Relaxed structures from a DFT study of In on Si's site at the C core of the 90° Shockley partial in SiC (F-43m)

They can include metastable forms and reference structures, such as a clean host or a free molecule. Learned potentials proposed many of the starting structures, and made any amorphous part.

The defect in the dipole's cell (C288InSi287, charge +1), relaxed in r2SCAN:
576
Lattice="15.0888 -15.1411 0.0158 16.9147 15.1411 -0.0209 0 0 12.3218" pbc="T T T"
C 8.447 -7.864 0.011
Si 15.609 -7.253 0.005
C 15.641 -5.363 0.006
C 20.923 -5.391 0.009
Si 22.697 -4.799 0.025
Si 6.6 -4.695 0.008
Si 17.428 -4.738 0.005
C 22.747 -2.919 0.026
C 27.836 -2.91 0.009
C 6.525 -2.801 0.004
C 12.189 -2.819 0.002
C 17.527 -2.849 0.002
Si 2.876 -2.198 0.008
Si 14.029 -2.198 0.004
C 2.624 -0.308 0.025
C 14.283 -0.314 0.006
Si 6.046 0.368 0.02
C 16.279 2.21 0.001
C 11.067 2.344 -0.005
Si 18.086 2.84 -0.001
Si 12.826 2.901 0.002
C 18.157 4.731 0.003
C 23.555 4.715 0.009
C 12.867 4.764 0.008
Si 14.632 5.378 0.005
Si 19.956 5.351 0.006
Si 25.362 5.355 -0.004
C 9.34 7.241 0.001
C 14.637 7.255 0.008
C 19.969 7.252 0.001
Si 11.103 7.856 0.025
Si 16.402 7.887 0.001
Si 21.756 7.892 0.003
C 16.364 9.775 -0.004
C 21.731 9.794 -0.007
Si 12.823 10.357 0.008
Si 18.128 10.408 -0.008
C 18.032 12.299 -0.017
Si 14.466 12.911 -0.019
Si 10.921 0.504 0.126
Si 23.575 2.794 0.051
C 11.076 9.721 0.055
Si 24.517 -2.348 0.158
C 25.204 -0.568 0.41
Si 8.8 0.512 1.179
C 26.577 -0.505 1.263
C 13.058 -12.93 1.539
Si 14.818 -12.292 1.545
C 14.741 -10.404 1.545
C 20.032 -10.37 1.531
Si 11.15 -9.773 1.546
Si 16.506 -9.771 1.546
C 11.142 -7.864 1.544
C 16.489 -7.888 1.545
C 21.775 -7.887 1.541
Si 18.257 -7.258 1.545
Si 12.936 -7.243 1.546
C 18.28 -5.383 1.546
C 7.55 -5.291 1.545
C 12.967 -5.344 1.547
Si 20.052 -4.774 1.55
Si 9.366 -4.66 1.508
Si 14.771 -4.728 1.547
C 20.118 -2.905 1.544
C 14.872 -2.836 1.549
C 9.406 -2.728 1.452
Si 11.33 -2.155 1.528
Si 16.689 -2.207 1.542
C 22.032 -0.486 1.499
C 16.926 -0.321 1.529
Si 18.756 0.304 1.503
Si 30.175 0.318 1.504
C 3.263 2.229 1.531
C 13.645 2.222 1.543
C 18.968 2.193 1.532
C 8.449 2.319 1.469
Si 20.812 2.794 1.535
Si 26.307 2.809 1.537
Si 4.982 2.907 1.514
Si 15.429 2.851 1.543
Si 10.202 2.95 1.529
C 15.497 4.737 1.544
C 20.855 4.706 1.542
C 26.28 4.726 1.531
C 10.22 4.794 1.541
Si 6.697 5.402 1.51
Si 11.991 5.382 1.547
Si 17.279 5.367 1.542
C 17.292 7.258 1.541
C 22.669 7.263 1.545
Si 13.749 7.874 1.548
Si 19.073 7.889 1.539
C 13.713 9.751 1.549
C 19.042 9.787 1.534
Si 15.462 10.395 1.535
Si 20.82 10.43 1.533
C 15.369 12.283 1.521
Si 17.109 12.93 1.52
C 16.892 14.822 1.513
Si 23.545 -7.296 1.555
Si 7.546 -7.223 1.555
C 23.536 -5.45 1.567
Si 25.279 -4.829 1.637
C 3.825 -2.812 1.552
Si 21.886 -2.322 1.56
Si 26.948 -2.342 1.563
Si 5.608 -2.149 1.565
C 5.336 -0.26 1.609
C 11.735 -0.296 1.589
Si 3.476 0.346 1.559
Si 13.495 0.335 1.558
C 24.48 2.33 1.623
Si 22.659 5.341 1.56
C 11.989 7.243 1.558
C 25.234 -2.974 1.739
In 24.026 0.257 2.012
C 9.087 -0.276 2.911
Si 8.593 -2.11 3.026
C 29.274 -0.334 3.003
Si 21.321 0.236 3.042
Si 27.408 0.278 2.968
Si 7.58 2.952 3.018
C 7.581 4.799 3.046
C 15.718 -12.926 3.084
Si 17.465 -12.284 3.089
C 12.057 -10.414 3.084
C 17.396 -10.404 3.086
Si 13.838 -9.779 3.085
Si 19.148 -9.762 3.082
C 8.446 -7.867 3.094
C 13.824 -7.884 3.085
C 19.129 -7.895 3.085
Si 15.607 -7.257 3.085
Si 20.892 -7.282 3.085
Si 10.241 -7.222 3.082
C 15.639 -5.368 3.086
C 20.893 -5.43 3.092
C 10.256 -5.294 3.071
Si 22.659 -4.859 3.103
Si 12.08 -4.702 3.086
Si 17.424 -4.742 3.086
Si 6.651 -4.639 3.091
C 22.643 -3.039 3.11
C 17.519 -2.855 3.085
C 27.845 -2.902 3.102
C 12.158 -2.802 3.096
C 6.646 -2.668 3.09
Si 2.867 -2.2 3.085
Si 14.019 -2.193 3.091
Si 19.309 -2.24 3.084
C 2.63 -0.307 3.084
C 14.284 -0.308 3.11
C 19.519 -0.349 3.07
Si 0.824 0.325 3.066
Si 16.099 0.323 3.086
Si 10.865 0.355 3.097
C 21.686 2.142 3.091
C 11.015 2.24 3.063
C 16.285 2.21 3.08
C 27.251 2.174 3.051
C 5.827 2.347 3.066
Si 18.093 2.837 3.074
Si 29.042 2.827 3.054
Si 12.793 2.859 3.078
C 12.847 4.736 3.085
C 18.162 4.732 3.079
C 23.55 4.721 3.132
Si 9.344 5.4 3.076
Si 14.621 5.364 3.083
Si 19.962 5.354 3.081
Si 25.363 5.351 3.08
C 9.339 7.249 3.086
C 14.63 7.245 3.086
C 19.979 7.263 3.078
Si 11.108 7.846 3.103
Si 16.398 7.882 3.08
Si 21.772 7.908 3.083
C 11.089 9.697 3.13
C 16.36 9.77 3.075
C 21.762 9.833 3.073
Si 12.825 10.356 3.095
Si 18.124 10.405 3.071
C 18.027 12.296 3.061
Si 14.463 12.916 3.052
Si 6.002 0.503 3.198
Si 23.565 2.809 3.172
Si 24.314 -2.369 3.347
C 23.753 -0.644 4.048
Si 8.117 0.518 4.267
C 22.228 -0.531 4.477
C 26.707 -0.389 4.535
C 13.043 -12.937 4.615
Si 14.811 -12.298 4.623
C 14.737 -10.409 4.626
C 20.032 -10.367 4.63
Si 11.152 -9.777 4.625
Si 16.504 -9.775 4.626
C 11.14 -7.869 4.62
C 16.486 -7.891 4.627
C 21.778 -7.886 4.625
Si 18.255 -7.26 4.625
Si 23.547 -7.289 4.643
Si 7.543 -7.227 4.635
Si 12.935 -7.247 4.624
C 12.967 -5.35 4.622
C 18.277 -5.386 4.628
C 7.548 -5.296 4.631
Si 20.048 -4.781 4.63
Si 9.363 -4.664 4.623
Si 14.771 -4.731 4.625
C 20.104 -2.915 4.633
C 3.81 -2.829 4.62
C 14.874 -2.842 4.626
C 9.399 -2.732 4.622
Si 21.865 -2.353 4.638
Si 26.955 -2.284 4.634
Si 5.579 -2.153 4.626
Si 16.687 -2.209 4.626
C 16.92 -0.322 4.626
Si 3.422 0.342 4.638
Si 13.438 0.343 4.647
Si 18.726 0.309 4.613
Si 30.155 0.312 4.564
C 3.258 2.229 4.618
C 13.635 2.222 4.623
C 18.952 2.199 4.617
C 8.439 2.32 4.555
Si 15.426 2.848 4.619
Si 20.788 2.81 4.618
Si 26.34 2.811 4.63
Si 4.98 2.911 4.62
Si 10.197 2.908 4.599
C 15.494 4.734 4.622
C 20.844 4.716 4.625
C 26.283 4.717 4.614
C 10.217 4.767 4.612
Si 6.699 5.4 4.597
Si 11.986 5.372 4.627
Si 17.278 5.363 4.619
Si 22.646 5.354 4.65
C 11.988 7.235 4.64
C 17.291 7.255 4.619
C 22.663 7.27 4.631
Si 13.748 7.867 4.628
Si 19.071 7.884 4.618
C 13.716 9.741 4.628
C 19.038 9.78 4.611
Si 15.462 10.395 4.614
Si 20.815 10.421 4.611
C 15.37 12.286 4.598
Si 17.11 12.93 4.597
C 16.892 14.824 4.577
C 23.544 -5.44 4.652
Si 25.306 -4.847 4.694
Si 11.292 -2.157 4.652
C 5.184 -0.284 4.677
C 11.571 -0.27 4.693
C 24.563 2.147 4.739
C 25.293 -3.011 4.761
Si 24.973 0.255 5.033
C 7.825 -0.285 5.981
Si 8.32 -2.146 6.099
C 19.602 -0.344 6.119
C 29.364 -0.34 6.115
Si 21.47 0.244 6.073
Si 27.568 0.258 6.072
C 21.685 2.149 6.142
C 5.875 2.256 6.145
Si 29.046 2.83 6.147
Si 7.587 2.938 6.106
C 7.58 4.788 6.131
C 18.033 12.299 6.141
Si 14.472 12.906 6.14
C 15.714 -12.926 6.164
Si 17.46 -12.282 6.169
C 12.055 -10.414 6.166
C 17.397 -10.398 6.167
Si 13.837 -9.777 6.167
Si 19.148 -9.743 6.163
C 8.442 -7.878 6.174
C 13.822 -7.883 6.166
C 19.137 -7.873 6.165
Si 15.606 -7.256 6.167
Si 20.906 -7.257 6.166
Si 10.24 -7.24 6.162
C 15.639 -5.365 6.168
C 20.926 -5.387 6.171
C 10.269 -5.326 6.151
Si 22.701 -4.792 6.19
Si 6.599 -4.696 6.17
Si 12.087 -4.716 6.163
Si 17.425 -4.738 6.168
C 22.752 -2.909 6.193
C 27.849 -2.918 6.169
C 6.524 -2.802 6.165
C 12.186 -2.822 6.163
C 17.522 -2.85 6.168
Si 2.876 -2.198 6.168
Si 14.026 -2.2 6.167
Si 19.318 -2.229 6.163
C 2.626 -0.309 6.184
C 14.28 -0.315 6.168
Si 0.814 0.324 6.155
Si 16.085 0.323 6.158
Si 6.046 0.369 6.183
C 16.277 2.21 6.161
C 27.271 2.155 6.155
C 11.066 2.343 6.155
Si 18.084 2.84 6.157
Si 23.539 2.757 6.221
Si 12.827 2.9 6.162
C 18.155 4.732 6.162
C 23.547 4.686 6.185
C 12.867 4.762 6.168
Si 25.351 5.333 6.159
Si 9.346 5.387 6.152
Si 14.632 5.378 6.165
Si 19.953 5.351 6.164
C 9.342 7.237 6.163
C 14.637 7.254 6.167
C 19.967 7.252 6.162
Si 11.107 7.845 6.186
Si 16.402 7.886 6.16
Si 21.754 7.891 6.166
C 11.086 9.702 6.217
C 16.364 9.774 6.155
C 21.729 9.794 6.156
Si 12.828 10.352 6.169
Si 18.128 10.407 6.151
Si 24.524 -2.315 6.328
Si 10.923 0.504 6.284
C 25.098 -0.492 6.818
Si 8.797 0.512 7.344
C 26.616 -0.493 7.487
C 9.404 -2.731 7.614
C 8.448 2.318 7.631
C 13.059 -12.934 7.698
Si 14.818 -12.293 7.705
C 14.741 -10.405 7.706
C 20.033 -10.368 7.692
Si 11.132 -9.802 7.707
Si 16.507 -9.77 7.706
C 11.13 -7.884 7.705
C 16.491 -7.885 7.706
C 21.778 -7.885 7.702
Si 12.929 -7.253 7.707
Si 18.261 -7.252 7.706
Si 23.548 -7.296 7.715
Si 7.543 -7.231 7.716
C 23.544 -5.45 7.725
C 12.962 -5.351 7.709
C 18.289 -5.372 7.707
C 7.548 -5.295 7.706
Si 20.065 -4.757 7.71
Si 9.364 -4.664 7.67
Si 14.768 -4.731 7.709
C 20.144 -2.874 7.706
C 3.824 -2.812 7.713
C 14.869 -2.838 7.712
Si 21.921 -2.279 7.72
Si 26.97 -2.334 7.719
Si 11.327 -2.157 7.689
Si 16.687 -2.207 7.706
Si 5.608 -2.149 7.726
C 22.166 -0.388 7.659
C 11.731 -0.297 7.75
C 16.921 -0.32 7.695
Si 3.475 0.346 7.72
Si 13.492 0.335 7.72
Si 18.747 0.308 7.67
Si 30.183 0.314 7.66
C 3.263 2.229 7.691
C 13.645 2.222 7.704
C 18.958 2.197 7.694
Si 26.27 2.729 7.703
Si 20.795 2.802 7.697
Si 4.982 2.908 7.676
Si 10.203 2.949 7.691
Si 15.428 2.852 7.704
C 15.496 4.737 7.705
C 20.847 4.708 7.704
C 26.245 4.669 7.692
C 10.221 4.792 7.702
Si 22.654 5.331 7.724
Si 6.698 5.403 7.671
Si 11.992 5.379 7.709
Si 17.278 5.367 7.703
C 11.992 7.237 7.722
C 17.291 7.259 7.702
C 22.666 7.256 7.707
Si 13.75 7.871 7.71
Si 19.072 7.889 7.7
C 13.717 9.747 7.711
C 19.041 9.787 7.695
Si 15.465 10.394 7.696
Si 20.819 10.431 7.694
C 15.375 12.28 7.681
Si 17.112 12.929 7.68
C 16.898 14.821 7.67
Si 25.293 -4.839 7.788
C 5.336 -0.26 7.771
C 24.382 2.111 7.811
C 25.265 -2.995 7.876
Si 23.913 0.233 8.038
C 9.089 -0.277 9.073
Si 27.435 0.272 9.095
C 15.719 -12.925 9.244
Si 17.466 -12.283 9.25
C 12.056 -10.417 9.244
C 17.398 -10.402 9.246
Si 13.838 -9.779 9.245
Si 19.15 -9.759 9.242
C 13.825 -7.884 9.245
C 19.133 -7.89 9.245
Si 15.608 -7.255 9.246
Si 20.896 -7.276 9.244
Si 10.236 -7.229 9.242
C 15.643 -5.366 9.246
C 20.903 -5.42 9.249
C 10.254 -5.3 9.231
Si 12.078 -4.704 9.247
Si 17.43 -4.737 9.247
C 17.529 -2.849 9.245
Si 2.867 -2.199 9.247
Si 19.322 -2.227 9.244
Si 8.593 -2.111 9.187
C 2.629 -0.307 9.245
C 19.541 -0.338 9.224
C 29.301 -0.334 9.161
Si 0.824 0.325 9.226
Si 16.095 0.325 9.249
Si 21.341 0.263 9.191
C 11.015 2.239 9.225
C 16.283 2.212 9.243
C 27.256 2.17 9.211
C 5.826 2.348 9.227
Si 18.09 2.84 9.239
Si 29.04 2.826 9.211
Si 12.793 2.859 9.241
Si 7.58 2.953 9.18
C 12.848 4.735 9.249
C 18.16 4.734 9.241
C 7.582 4.8 9.207
Si 25.353 5.333 9.24
Si 9.345 5.4 9.237
Si 14.622 5.364 9.246
Si 19.959 5.355 9.245
C 9.34 7.249 9.246
C 14.63 7.245 9.249
C 19.978 7.264 9.24
Si 16.398 7.882 9.243
Si 21.77 7.909 9.242
C 16.36 9.77 9.238
C 21.761 9.833 9.233
Si 18.124 10.405 9.233
C 18.027 12.296 9.223
Si 14.471 12.916 9.213
C 8.442 -7.878 9.252
Si 22.669 -4.85 9.256
Si 6.65 -4.64 9.251
C 22.674 -3.025 9.255
C 27.856 -2.908 9.262
C 12.157 -2.803 9.257
C 6.645 -2.668 9.25
Si 14.017 -2.193 9.253
C 14.28 -0.308 9.272
Si 10.864 0.355 9.26
C 21.662 2.154 9.26
Si 23.535 2.766 9.337
C 23.547 4.69 9.283
Si 11.11 7.845 9.265
C 11.094 9.694 9.291
Si 12.83 10.355 9.256
Si 24.355 -2.354 9.422
Si 6.002 0.503 9.361
C 23.844 -0.518 9.882
Si 8.116 0.517 10.427
C 22.308 -0.51 10.576
C 26.771 -0.371 10.667
Si 30.161 0.314 10.722
C 8.439 2.321 10.715
C 16.895 14.825 10.741
C 13.047 -12.934 10.774
Si 14.814 -12.296 10.782
C 14.739 -10.407 10.785
C 20.032 -10.366 10.791
Si 11.156 -9.772 10.784
Si 16.506 -9.772 10.786
C 11.142 -7.865 10.781
C 16.49 -7.887 10.786
C 21.779 -7.884 10.784
Si 18.259 -7.256 10.785
Si 23.548 -7.287 10.801
Si 7.543 -7.226 10.792
Si 12.937 -7.244 10.784
C 18.285 -5.378 10.787
C 23.544 -5.436 10.808
C 7.548 -5.295 10.79
C 12.969 -5.348 10.782
Si 20.059 -4.771 10.788
Si 25.301 -4.834 10.842
Si 9.363 -4.663 10.783
Si 14.773 -4.729 10.785
C 20.131 -2.898 10.786
C 3.809 -2.828 10.782
C 14.877 -2.84 10.786
C 9.399 -2.732 10.783
Si 21.904 -2.337 10.777
Si 26.961 -2.271 10.783
Si 5.578 -2.152 10.787
Si 11.291 -2.156 10.813
Si 16.691 -2.206 10.784
C 5.18 -0.284 10.838
C 16.925 -0.32 10.783
Si 3.421 0.341 10.8
Si 13.437 0.343 10.81
Si 18.734 0.312 10.767
C 3.257 2.23 10.779
C 13.635 2.222 10.785
C 18.953 2.202 10.783
Si 15.426 2.848 10.782
Si 20.788 2.812 10.791
Si 26.352 2.824 10.782
Si 4.979 2.912 10.781
Si 10.197 2.908 10.761
C 15.494 4.735 10.785
C 20.845 4.717 10.789
C 26.287 4.725 10.774
C 10.217 4.768 10.773
Si 6.699 5.401 10.757
Si 11.986 5.374 10.79
Si 17.278 5.364 10.783
Si 22.649 5.355 10.801
C 11.987 7.238 10.804
C 17.291 7.255 10.782
C 22.663 7.271 10.784
Si 13.748 7.868 10.791
Si 19.071 7.885 10.781
C 13.716 9.743 10.792
C 19.038 9.781 10.773
Si 15.462 10.397 10.777
Si 20.815 10.421 10.772
C 15.369 12.288 10.763
Si 17.11 12.931 10.761
C 25.28 -2.987 10.89
C 11.57 -0.27 10.856
C 24.572 2.157 10.879
Si 25.021 0.281 11.037
C 7.824 -0.285 12.14
Si 21.512 0.239 12.223
Si 27.58 0.294 12.21
C 15.713 -12.926 12.326
Si 17.46 -12.282 12.33
C 12.064 -10.402 12.326
C 17.397 -10.398 12.327
Si 13.843 -9.772 12.327
Si 19.148 -9.744 12.324
C 13.826 -7.877 12.326
C 19.136 -7.874 12.326
Si 20.905 -7.26 12.325
Si 10.245 -7.23 12.322
C 10.272 -5.319 12.311
Si 12.09 -4.712 12.323
Si 19.327 -2.23 12.318
Si 8.32 -2.144 12.259
C 19.614 -0.345 12.264
C 29.364 -0.333 12.281
Si 0.813 0.325 12.319
Si 16.089 0.323 12.317
C 21.716 2.146 12.309
C 27.283 2.182 12.314
C 5.875 2.257 12.306
Si 29.057 2.844 12.305
Si 7.587 2.939 12.267
C 7.58 4.789 12.292
Si 9.346 5.389 12.312
